DFT results

MS-PBEl run on 4Hb-tantalum disulphide, point defect Sb_{Ta} (site 1 of 2), 1 in 12 (remark: doubtful: it includes the strain energy of another functional's geometry) finished: substitution energy = 4.0 eV
r2SCAN+SOC run on LaYAgAl [P4mm], (110) surface, 5.0 Å film finished: γ_surf = 1.0 J m⁻²
r2SCAN+rVV10 run on Nb-W-Mo-Co compound NbW2MoCo8 [#115], neutral point defect V_{Co} (site 2 of 2), 24-atom cell finished: density of states within about 0.4 eV of the Fermi energy = 1.048 states/eV per atom, spin polarization near E_F = -23.81 %, net magnetic moment of the simulation cell (spin only) = 29.28 μ_B, largest single-site spin moment (m_max) = 1.896 μ_B
r2SCAN meta-GGA run on BaSrSn2O4 [Pmm2] (remark: doubtful) finished: electron band mass = 0.81 m_e